Simulation summary

SevenNet-l3i5+D3(BJ) (machine-learned potential) predicts that SbVBr8 (space group P2) (-1.5% biaxial strain in the (010) plane) has an E(ε) − E(0) of 0.796 meV/atom and an average in-plane stress (tensile positive) of -0.288 GPa.

SevenNet-l3i5 (machine-learned potential) predicts that PdNiSi₂ (space group Pmn2₁, orthorhombic) (+0.5% isotropic strain within the (100) plane) has an E(ε) − E(0) of 0.185 meV/atom and an average in-plane stress (tensile positive) of 0.432 GPa.